Calculated properties

[HSE06] monoclinic CO2 (carbon dioxide) [P21/c]: calculated min. direct gap = 9.480 eV, hole effective mass (harmonic mean over directions) = 3.395 m0
[HSE06] K2AuCuSe2 [C2/m]: calculated min. direct gap = 2.348 eV
[vdW-DF2] C8H6S2 [P21/c], +2.4% shear strain between [001] and [010]: calculated min. direct gap = 2.549 eV
[r2SCAN+D3(BJ)] triclinic C8H20Cu2I2N4S4 [P-1], at a pressure of 2 GPa: calculated min. direct gap = 2.172 eV